{"compound": "InGaZnO4", "space_group": "P2/m", "system": "Al on Ga's site next to a vacancy of Ga, Ga and Zn ordered in rows, charge -2, spin 1/2, about Cs symmetry, nucleus: Ga with 4 O at 1.80 to 1.94 Å, 4.09 Å from the atom with the most spin, mean of 2 alike", "method": "DD-PBE0 on HSE06 geometries", "remark": "the isotropic part lacks core polarization", "gallium-69 contact hyperfine constant [MHz]": -2.55, "Ga-69 dipolar hyperfine constant A_dip (A∥ = A_iso + 2A_dip) [MHz]": 0.20}
{"compound": "a parallel bilayer of PtSe2 on SnS2 in AbC AbC stacking", "system": "sites lettered from the bottom, anions in capitals, strained to a common lattice", "method": "optB86b-vdW", "remark": "not checked against measurements; sensitive to the choice of valence shells", "interlayer gap Δz between the interfacial atomic planes [Å]": 2.816}